First-principles data

We ran r²SCAN+rVV10//rev-vdW-DF2 on cyclo[CH(O)CH2CH2CHCHCH] adsorbed on Ru(10-15) (remark: the same calculation in rev-vdW-DF2 missed its lab check) and found that its formation energy taking H2O(g), CH4(g) and H2(g) as reference states is 4.52 eV.
We ran RPBE//rev-vdW-DF2 on CH3CH2CH2C adsorbed on Mo(110) (remark: the same calculation in rev-vdW-DF2 missed its lab check) and found that its formation energy (reference species: CH4(g), H2(g)) is 3.06 eV.
We ran DD-PBE0 on the O-site N dopant in a-InGaZnO4 (O site, originally CN = 3 with r(O–In) = 2.05, 2.06, 2.12 Å, E_C − E_F = 0, w.r.t. ½N2 and ½O2) (remark: a learned potential made the glass; not checked against measurements, and a related check on crystals missed; one site in one model) and found that its defect formation energy E^f[X^q] for q = -1 is 3.66 eV.